Q: What does hybrid DFT (HSE06) give for CaO2 in No. 63 (under biaxial strain of -1.5% in the (001) plane)?
A: The cell parameter a is 4.538 Å, the b lattice parameter is 8.009 Å, the c lattice constant is 4.616 Å, the mass density is 2.854 g cm⁻³, the mean nearest-neighbour distance is 1.765 Å and the minimum distance from Ca to its nearest neighbors is 2.336 Å.
Experimentally, unstrained CaO2 (I4/mmm) has a density of 3.23 g/cm³.

Q: What does DFT (r2SCAN) give for NaInSeTe in I212121?
A: The hole eff. mass (directional harmonic avg.) is 0.502 m_0, the G_VRH is 7.11 GPa, the isotropic Young's modulus in the Voigt–Reuss–Hill (VRH) scheme is 19.31 GPa, the νH is 0.358 and the longitudinal sound velocity vl (polycrystalline) is 2.760 km/s.

Task: estimate the DFT-PBEsol result for InHBr in No. 12.
Answer: mean high-frequency relative permittivity 4.833 and static refractive index n(0) averaged over directions 2.198

Q: What does BEEF-vdW give for Ag2ThBr6 in No. 162?
A: The conduction-band effective mass is 0.49 m_0.

Q: What does PET-OMAD-S+D3(BJ) (machine-learned potential) give for InGa4P3Sb2 in No. 160 (+3% (0001) biaxial strain, out-of-plane dimension fixed)?
A: The frequency of the lowest Γ-point optical mode (negative values denote imaginary frequencies) is 34.33 cm^-1.

Q: What does PET-OMAD-S (machine-learned potential) give for ScTaO4 in No. 109?
A: The cell volume per atom is 11.8 Å^3/atom.

Q: What does PBEsol+DMFT give for CaInVF6 in No. 149 (uniaxially strained by -2.25% along [0001])?
A: The largest persistent d-electron local moment in the paramagnet is 1.965 Bohr magnetons and the maximum short-time (τ = 0) d-shell moment is 2.081 Bohr magnetons.

Q: What does WC give for CrAu3 in No. 221 (remark: not the ground state)?
A: The density of electronic states g(E) within roughly 0.4 eV on either side of the Fermi level is 0.470 states/eV per atom and the maximum local spin moment is 3.566 Bohr magnetons.

Task: estimate the vdW-DF2 result for ZrNb3Al2C2 in No. 156.
Answer: density of electronic states g(E) within roughly 0.2 eV on either side of the Fermi level 0.443 states/eV per atom

Task: estimate the DFT (r2SCAN) result for NaCu2PSe2S2 in No. 42 (remark: doubtful).
Answer: conduction-band effective mass 0.25 m_0

Q: What does DFT-PBEsol give for Rb2OsO2F4 in No. 12 (+0.75% [010]/[100] shear strain) (remark: doubtful)?
A: The mean high-frequency relative permittivity is 2.675 and the static refractive index n(0) averaged over directions is 1.635.

Q: What does BEEF-vdW give for MgSbO2F in No. 11?
A: The cell volume per atom is 14.4 Å^3/atom.

Task: estimate the WC result for Sr2RuH6 in No. 225 (remark: doubtful).
Answer: hole eff. mass (directional harmonic avg.) 5.881 m_0

Task: estimate the DFT (r2SCAN) result for ZrZn5Ga in No. 123.
Answer: formation enthalpy -0.03 eV atom⁻¹

Q: What does vdW-DF2 give for KAgH2F4 in I422 (remark: without LO-TO splitting)?
A: The highest phonon wavenumber at q = 0 (without LO–TO splitting) is 1302 cm^-1.

Task: estimate the DFT-PBEsol result for Mg2Ge2As3P in C2.
Answer: K0 59 GPa

Task: estimate the DFT-PBEsol result for NbCo4Ga in No. 216.
Answer: mass density 9.373 g cm⁻³, mean nearest-neighbour distance 2.441 Å, cell parameter a 6.560 Å and average nearest-neighbor distance at the 16-coordinate Ga site 2.748 Å

Q: What does PET-OMat-S (machine-learned potential) give for YV2Ga2 in No. 139 (under 10 GPa pressure)?
A: The cell volume per atom is 16.4 Å^3/atom.

Task: estimate the DFT-PBEsol result for Ca2PtZn in No. 38.
Answer: frequency of the lowest Γ-point optical mode (negative values denote imaginary frequencies) 90.06 cm^-1, λe-ph 0.241 and conduction-electron mean free path at 300 K 10.68 nm

Q: What does hybrid DFT (HSE06) give for RhPt2Ga2 in P-3m1?
A: The K0 is 186 GPa.

Task: estimate the DFT (r2SCAN) result for ZrAl2Mn3 in No. 123.
Answer: cell volume per atom 15.7 Å^3/atom

Task: estimate the DFT (r2SCAN) result for BaRh3B2 in P6/mmm (+2% biaxial strain in the (0001) plane).
Answer: (0001) out-of-plane strain -0.921 %

Task: estimate the hybrid DFT (HSE06) result for FePb3SeTe3 in No. 160 (remark: not the ground state).
Answer: magnetization M 0.50 μ_B/atom

Q: What does DFT-PBEsol give for TaNbGe2Si2 in No. 38?
A: The frequency of the lowest Γ-point optical mode (negative values denote imaginary frequencies) is 117.5 cm^-1, the λe-ph is 0.271 and the conduction-electron mean free path at 300 K is 13.00 nm.

Q: What does DFT-PBEsol give for CuAgAl2S2Se2 in No. 1?
A: The K0 is 74 GPa.

Task: estimate the WC result for In5As4Sb in No. 160.
Answer: cell volume per atom 30.0 Å^3/atom

Task: estimate the DFT (r2SCAN) result for Mg2PtGaO6 in R3.
Answer: cell parameter a 5.104 Å, c lattice constant 13.56 Å, mass density 6.667 g cm⁻³, mean nearest-neighbour distance 1.966 Å and mean bond length at the Mg site for 6-fold coordination 2.083 Å

Task: estimate the OFR2 result for Mo4WRu in P4/mmm (remark: doubtful: it includes the strain energy of another functional's geometry).
Answer: formation enthalpy 0.11 eV atom⁻¹

Q: What does DFT-PBEsol give for Pt4Pd3In in No. 139?
A: The K0 is 228 GPa.

Q: What does DFT-PBEsol give for Nb6RhNi in No. 200?
A: The density of electronic states g(E) within roughly 0.2 eV on either side of the Fermi level is 0.848 states/eV per atom, the G_VRH is 86.62 GPa, the isotropic Young's modulus in the Voigt–Reuss–Hill (VRH) scheme is 228.3 GPa, the elastic modulus C11 is 386.5 GPa, the elastic modulus C12 is 119.8 GPa and the elastic modulus C44 is 64.44 GPa.

Q: What does GFN1-xTB (tight binding) give for 4H-Ge (-2.4% [11-20] uniaxial strain, lateral dimensions fixed)?
A: The frequency of the lowest Γ-point optical mode (negative values denote imaginary frequencies) is 39.97 cm^-1.

Task: estimate the r²SCAN+D3(BJ) result for TaWS3Te in P3m1 (+2% uniaxial strain along [1-100]).
Answer: density of electronic states g(E) within roughly 0.2 eV on either side of the Fermi level 0.428 states/eV per atom, E_strain 4.756 meV/atom and applied uniaxial stress (σ > 0 for tension) 3.666 GPa